hafnium in P63/mmc, no. 194, vacancy-mediated migration of Ni, occupying the Hf lattice site, associated with a missing Hf atom / r²SCAN / magnetic moment of Ni (at the transition state) 0 μB / relaxation volume (at the transition state) -16.1 Å³ / shortest Ni-Hf distance (at the transition state) 2.48 Å